| formula | symmetry | functional | shear modulus [GPa] | Young's modulus [GPa] |
|---|---|---|---|---|
| Sr5Nb4O15 | P-3c1 | r2SCAN | 66.6 | 171 |